Formula; Space group; Method; Result; expt.
TaW2Ti; C2/m; r²SCAN; "density 15.08 g cm⁻³; mean nearest-neighbor separation 2.761 Å; a 5.570 Å; lattice parameter b 9.002 Å; lattice parameter c 2.786 Å; conventional-cell β 110.0 °"; -
La2ZrTaGe2 (lanthanum zirconium tantalum germanide); Immm, no. 71; r²SCAN; "density 7.839 g cm⁻³; mean nearest-neighbor separation 2.910 Å; a 3.953 Å; lattice parameter b 4.345 Å; lattice parameter c 17.14 Å; average nearest-neighbor distance at the 8-coordinate Ta site 2.854 Å"; -
CsAlC2S5O; P1, no. 1; HSE; "density 2.700 g cm⁻³; mean nearest-neighbor separation 1.794 Å; a 5.493 Å; lattice parameter b 5.573 Å; lattice parameter c 8.573 Å; average distance from O to the nearest atom 1.264 Å"; -
tetragonal strontium zirconium trioxide; -; r²SCAN; "density 5.412 g cm⁻³; mean nearest-neighbor separation 2.196 Å; a 5.771 Å; lattice parameter c 8.358 Å; Sr–neighbour distance averaged over the 12 closest atoms 2.922 Å"; density = 5.3 g/cm³ (tetragonal perovskite, 1173 K, theoretical density), a = 5.85, c = 8.295 Å (tetragonal, high-temperature form, above 900 C)
Pd3PtAg2S6; P-3m1; HSE; "density 6.763 g cm⁻³; mean nearest-neighbor separation 2.417 Å; a 6.995 Å; lattice parameter c 5.344 Å; Pd–neighbour distance averaged over the 4 closest atoms 2.320 Å; Pt–neighbour distance averaged over the 4 closest atoms 2.397 Å"; -
CoSF; P3m1, no. 156; r²SCAN+rVV10; "density 4.506 g cm⁻³; mean nearest-neighbor separation 2.093 Å; a 3.067 Å; lattice parameter c 4.977 Å; average nearest-neighbor distance at the 6-coordinate Co site 2.102 Å"; -
intermetallic Ti5Zn; P4/mmm, no. 123; r²SCAN; "density 5.043 g cm⁻³; mean nearest-neighbor separation 2.828 Å; a 2.906 Å; lattice parameter c 11.88 Å; average nearest-neighbor distance at the 12-coordinate Zn site 2.820 Å"; -
intermetallic Ni5Au; P4/mmm, no. 123; r²SCAN; "density 11.50 g cm⁻³; mean nearest-neighbor separation 2.461 Å; a 2.610 Å; lattice parameter c 10.39 Å; average nearest-neighbor distance at the 12-coordinate Au site 2.688 Å"; -
Ti3Au2NiGaAl2; Amm2; r²SCAN; "density 8.534 g cm⁻³; mean nearest-neighbor separation 2.564 Å; a 3.162 Å; lattice parameter b 12.36 Å; lattice parameter c 7.168 Å; average nearest-neighbor distance at the 11-coordinate Au site 2.812 Å"; -
Cd3Be2SSe4; R3m; r²SCAN; "density 5.009 g cm⁻³; mean nearest-neighbor separation 2.392 Å; a 3.998 Å; lattice parameter c 50.51 Å; average nearest-neighbor distance at the 4-coordinate Be site 2.353 Å"; -
Cu2SnGaP4 (copper tin gallium phosphide); I-4, no. 82; r²SCAN; "density 4.605 g cm⁻³; mean nearest-neighbor separation 2.301 Å; a 5.432 Å; lattice parameter c 10.74 Å; average nearest-neighbor distance at the 4-coordinate Ga site 2.358 Å"; -
NaLa2TaSO5; Pc, no. 7; r²SCAN; "density 5.935 g cm⁻³; mean nearest-neighbor separation 2.157 Å; a 6.016 Å; lattice parameter b 6.040 Å; lattice parameter c 10.59 Å; conventional-cell β 120.3 °"; -
CsNaZnO2; C2/c; HSE; "density 5.033 g cm⁻³; mean nearest-neighbor separation 2.272 Å; a 6.569 Å; lattice parameter b 10.37 Å; lattice parameter c 5.628 Å; conventional-cell β 119.3 °"; -
Cs2BaPtO4 (cesium barium platinum oxide); I-4m2, no. 119; r²SCAN; "density 6.740 g cm⁻³; mean nearest-neighbor separation 2.307 Å; a 6.669 Å; lattice parameter c 7.337 Å; d_avg (Cs site to first-shell neighbours) 2.942 Å"; -
hafnium germanate; I-4m2, no. 119; r²SCAN; "density 7.127 g cm⁻³; mean nearest-neighbor separation 1.921 Å; a 3.816 Å; lattice parameter c 10.08 Å; average nearest-neighbor distance at the 6-coordinate Ge site 1.921 Å"; -
TaSi3C4; R3m, no. 160; r²SCAN; "density 5.750 g cm⁻³; mean nearest-neighbor separation 1.920 Å; a 3.143 Å; lattice parameter c 31.72 Å; average nearest-neighbor distance at the 4-coordinate Ta site 2.067 Å"; -
intermetallic PdPt2Pb2; R-3m, no. 166; r²SCAN; "density 14.30 g cm⁻³; mean nearest-neighbor separation 2.760 Å; a 4.215 Å; lattice parameter c 20.62 Å; average nearest-neighbor distance at the 6-coordinate Pb site 2.820 Å"; -
MgSn2O5 (magnesium tin oxide); Cmcm, no. 63; r²SCAN; "density 5.463 g cm⁻³; mean nearest-neighbor separation 2.013 Å; a 3.941 Å; lattice parameter b 10.32 Å; lattice parameter c 10.21 Å; average nearest-neighbor distance at the 6-coordinate Sn site 2.077 Å"; -
Ru4Zn2SnGe (ruthenium zinc tin germanide); P4/mmm, no. 123; r²SCAN; "density 10.67 g cm⁻³; mean nearest-neighbor separation 2.614 Å; a 4.293 Å; lattice parameter c 6.132 Å; average nearest-neighbor distance at the 8-coordinate Sn site 2.687 Å"; -
BeS; P-3m1; HSE06+D3; "density 2.161 g cm⁻³; mean nearest-neighbor separation 2.076 Å; a 3.443 Å; lattice parameter c 6.148 Å; average nearest-neighbor distance at the 4-coordinate S site 2.102 Å"; BeS (cubic, F-43m): density = 2.36 g/cm³ (298 K)
KNaCa2I2Br4; Amm2, no. 38; r²SCAN; "density 3.508 g cm⁻³; mean nearest-neighbor separation 3.022 Å; a 11.52 Å; lattice parameter b 4.228 Å; lattice parameter c 13.91 Å; d_avg (I site to first-shell neighbours) 3.154 Å"; -
diindium trisulfide; I4_1md, no. 109; r²SCAN; "density 3.512 g cm⁻³; mean nearest-neighbor separation 2.437 Å; a 7.292 Å; lattice parameter c 11.59 Å; average nearest-neighbor distance at the 4-coordinate In site 2.491 Å"; In2S3 (β, I41/amd): density = 4.63 g/cm³ (300 K)
intermetallic TiWNi2Zn2; P-3m1, no. 164; r²SCAN; "density 10.23 g cm⁻³; mean nearest-neighbor separation 2.469 Å; a 4.212 Å; lattice parameter c 5.069 Å; average nearest-neighbor distance at the 14-coordinate W site 2.704 Å"; -
intermetallic Ba4Tl3InBi4; Cm, no. 8; r²SCAN; "density 7.226 g cm⁻³; mean nearest-neighbor separation 3.276 Å; a 24.24 Å; lattice parameter b 4.978 Å; lattice parameter c 8.612 Å; conventional-cell β 110.8 °"; -